monoclinic Hf0.5Zr0.5O2, space group P21/c, doped with dysprosium (18.8% of cation sites) and containing 4.69% compensating oxygen vacancies, fully relaxed, single Hf13Zr13Dy6O61 SQS by HSE06 on r²SCAN+rVV10 geometries (remark: not checked against measurements; the polar phase is strongly distorted; a more distorted form of the stress-free polar phase is lower; 4f levels left out) => HOMO energy relative to the polar Pca2_1 phase, anion-aligned -0.06 eV, conduction band edge relative to that of the polar Pca21 phase, with levels aligned at the anions -0.13 eV
A15 Mo3Ga by r²SCAN + Boltzmann transport with electron-phonon scattering (remark: this method missed its lab check) => phonon-limited electrical resistivity at 295 K 25.4 micro-ohm cm, electron mean free path λ at 295 K, from the ρλ product and the phonon-limited resistivity 5.21 nm
H atom adsorbed on Mo(110) at a H precoverage of 4.6 nm⁻², slab cell with a surface area of 1.75 nm² by optB88-vdW//rev-vdW-DF2 (remark: the same calculation in rev-vdW-DF2 missed its lab check on clean surfaces; the clean surface's cell may differ in width) => adsorption energy penalty vs. the clean surface (positive = weaker binding) -0.03 eV
isolated Ti atom on substrate-free 1H-MoS2 single layer with a same-side S vacancy pair on nearest-neighbour sites of the upper face by r²SCAN+rVV10 (remark: this method missed its lab check) => maximum binding energy over all sites, relative to the free atom (positive = bound) 5.46 eV, saddle-point energy for permeation relative to the free atom -2.14 eV, adsorption energy at the most stable site relative to bulk Ti, negative if more stable than the bulk -0.58 eV, energy of the penetration transition state referenced to bulk Ti 2.74 eV, relative energy of the deepest site (zero: adatom on pristine sheet) -3.02 eV, relative energy of the pass-through transition state (zero: adatom on pristine sheet) 0.30 eV
CH3CHC(O)CHCHCHCH + O → CH3CHC(O)CHCHCHC + OH reaction with all species adsorbed on Ir(111) by optB88-vdW//rev-vdW-DF2 (remark: the same calculation in rev-vdW-DF2 missed its lab check) => activation energy relative to the separately adsorbed reactants 1.48 eV
COH adsorbed on the Al/Ni-terminated NiAl(110) surface by RPBE//rev-vdW-DF2 (remark: the same calculation in rev-vdW-DF2 missed its lab check) => formation energy referenced to gas-phase CH4, H2O and H2 2.77 eV
In-Ga-Zn oxide (amorphous, 10:1:1 metal atomic ratio), O atom (neighbours In at 2.17 Å (which has 6 O), In at 2.18 Å (5 O), In at 2.33 Å (7 O), In at 2.59 Å (6 O)), quenched sample no. 2, free of defects, convolved with a 1 eV broadening function, energies calibrated on the observed peak of ZnO by LAK with a full core hole on r²SCAN geometries (remark: not checked against measurements; a learned potential made the glass) => peak absorption cross section at the oxygen K edge (1st peak out of 3) 1.16 Mb, σ_peak (O K-edge, 2nd of 3 peaks) 0.73 Mb, σ_abs at the 3rd of 3 O K-edge peaks 0.50 Mb
adsorbed SiH2I on Si-terminated CoSi2(111) by rev-vdW-DF2 => Bader charge on the adsorbate (net) -0.03 e, Δφ on adsorption at 1.12 nm² per adsorbate 0.24 eV, ω_max of the adsorbate (harmonic) 2096 cm^-1
a-Si3N4 with 4.3 NH2/nm² and 4.3 NH/nm², reaction [C5H7O2]* + Ru(cymene)(chd) → [C5H7O2]Ru(cymene)* + chd (Ru(cymene)(chd) = (1,3-cyclohexadiene)(p-cymene)ruthenium) at a full inhibitor layer of acetylacetone (enol) (bound by Hacac + NH2* → C5H7O2* + NH3; 3.4 per nm²), less one molecule per cell,, 1.16 nm² periodic slab, gas held at 10 Pa by transition-state theory on HSE06-D3(BJ)//r²SCAN+rVV10 (remark: not checked against measurements; a spectator ligand has slipped on or left its metal; crowded by its periodic images; from a constrained structure, not a true saddle; its edge-sharing tetrahedra may be unusually reactive; one patch of a glass that a learned potential made; the products lie above the transition state; the slab has a lower form; with estimated vibrations) => log10 of the net turnover frequency in s⁻¹ at 150 °C, neglecting competing reactions -26.9, log10 of the net turnover frequency in s⁻¹ at 250 °C, neglecting competing reactions -21.9, log10 of the net turnover frequency in s⁻¹ at 350 °C, neglecting competing reactions -18.5
In-Ga-Zn oxide (amorphous, 4:2:3 metal atomic ratio), O atom (bonded to 3 In; 2.91 Å from the defect) at interstitial H (charge -1; as H on metal; nearest metals Zn at 1.8 Å, In at 1.9 Å, Zn at 3.0 Å, Zn at 3.1 Å and In at 3.2 Å) by DFT (r2SCAN) (remark: such values missed their lab check; a learned potential made the glass; usually not the lowest form at this charge) => ¹⁷O NMR quadrupolar coupling parameter C_Q 3.79 MHz, quadrupolar asymmetry parameter ηQ 0.42
the gas-phase oxidative addition Mo(CO)5 + Si2H6 → Mo(SiH3)2(CO)5 by r²SCAN-D4//ωB97X-D3(BJ) (remark: the same calculation in ωB97M-V missed its lab check on transition metals' reaction enthalpies; the bond is only partly broken in the product) => H(products) − H(reactants) at 298 K -53.2 kJ mol⁻¹
gas-phase addition Mo((CH3)3CN)2(N(CH3)2)2 + H2 → MoH((CH3)3CNH)((CH3)3CN)(N(CH3)2)2 by PW6B95-D3(BJ)//ωB97X-D3(BJ) (remark: not checked against measurements) => enthalpy of activation at 298 K (singlet pathway, from separated reactants) 155.8 kJ mol⁻¹